Q: What does RPBE ΔSCF on r2SCAN+rVV10 geometries give for a surface Cu atom (bonded to 8 Cu, and to N of the adsorbate; 0.2 Å above the adsorbate-free surface's top heavy atom; one of 2 alike) beside the adsorbed product of the step SiMe3(NMe2) → SiMe3* + NMe2* on bare Cu(100) (coverage 0.99 per nm²) (remark: its lab check passed, but had no case like this; the product may have lower forms)?
A: The BE(Cu 2p3/2) relative to the Fermi edge with single-line experimental calibration is 932.39 eV and the Cu 2p3/2 relative binding energy (substrate line set to zero) is -0.42 eV.